O vacancy in a TiN(001)/amorphous HfO$_2$/TiN(001) stack, distance to the outermost electrode plane 6.2 Å, interface 1, in am-HfO$_2$, coordination 3 Hf, sheet density 8.6×10¹³ cm⁻² by r2SCAN meta-GGA (remark: one site in one model) → defect charge state q at the Fermi level of the electrode 2 e, electron transfer to the electrode from the defect (QTAIM/Bader), number of electrons 0.85, shortest Hf–Hf interatomic distance across the vacancy 3.14 Å